Simulation summary

We ran HSE06 on tetragonal BaCoIrGe₂ [I-4m2] and found that its maximum absolute local magnetic moment on Co (atomic-sphere integration) is 1.62 μ_B.